Formula & Space group & System & Theory & Result \\
\hline
YOs$_{2}$Al$_{2}$B & P4/mmm, tetragonal & - & PET-OMat-S (machine-learned potential) & lowest optical phonon at the zone centre (negative if imaginary) 76.19 cm⁻¹ \\
BaHgS2 & R-3m & - & GGA-PBEsol & hole mass (harmonic mean over directions) 0.799 m_e; shear modulus (Hill average) 2.97 GPa; Young's modulus (Hill average) 8.61 GPa; elastic constant C11 29.98 GPa; elastic constant C12 20.67 GPa \\
HfSeH2 & R3m & -1.5% biaxial strain in the (0001) plane & HSE & strain normal to the (0001) plane 0.468 % \\
ordered BeS$_{0.5}$Se$_{0.5}$ & I$\bar{4}$2d, tetragonal & +1.6% uniaxial deformation along [100] & PET-OMAD-S+D3(BJ) (machine-learned potential) & mean lattice thermal conductivity at 300 K 63.38 W/(m K); lattice thermal conductivity across the c axis at 300 K 63.27 W/(m K); lattice thermal conductivity along the c axis at 300 K 63.60 W/(m K); mean lattice thermal conductivity at 300 K with a single isotope of each element 82.86 W/(m K) \\